Simulation summary

Q: What does r²SCAN give for Sr2YAgSe4 (space group P2/m) (at 2 GPa) (remark: without LO-TO splitting)?
A: The highest phonon wavenumber at q = 0 (without LO–TO splitting) is 202 1/cm.

Q: What does r²SCAN give for Sn2STe (space group Cm)?
A: The volume per atom is 29.2 Å^3/atom.

Task: estimate the GGA-PBEsol result for Nb2O9Pb3Sr (space group P-3m1).
Answer: theoretical Eg^dir 2.643 eV

Task: estimate the r²SCAN result for Cd2Hg4STe5 (space group P3m1) (+1% uniaxial strain parallel to [1-100]).
Answer: avg. transverse strain εT -0.368 %

Q: What does GGA-PBEsol give for CMgYZr2 (space group P4/mmm) (remark: without LO-TO splitting)?
A: The highest phonon wavenumber at q = 0 (without LO–TO splitting) is 516 1/cm.

Task: estimate the HSE12+SOC result for Ca2Y6Ga3Si (space group I4mm).
Answer: theoretical energy band gap 0.00 eV

Task: estimate the DFT-LDA result for Ni2SiSr (space group R-3m).
Answer: N(E) within ~0.2 eV of EF 0.604 states/eV per atom and Fermi-surface average of vF 4.918 10⁵ m/s

Task: estimate the GGA-PBEsol result for Li5NCl2 (space group Immm).
Answer: volume per atom 15.1 Å^3/atom